EtCp(ads) + O(ads) → cyclo[C(CHCH<sub>3</sub>)CHCHCHCH](ads) + OH(ads) on Rh(100)
functional: optB88-vdW//rev-vdW-DF2
remark: the same calculation in rev-vdW-DF2 missed its lab check; a lower path, on which other bonds change too, may exist
activation energy E<sub>a</sub> (reference: reactants adsorbed separately): 0.83 eV

the reaction Ir(acac)2* + O* → Ir(CH3C(O)CHC(CH2)O)(acac)* + OH* on Ir(100), acac: acetylacetonate
functional: optB88-vdW//rev-vdW-DF2
remark: the same calculation in rev-vdW-DF2 missed its lab check; the barrier may be too low, as DFT didn't follow the whole path; the barrier may be far too high, as the path may not begin at the reactant's lowest pose
activation energy E<sub>a</sub> (reference: reactants adsorbed separately): 1.23 eV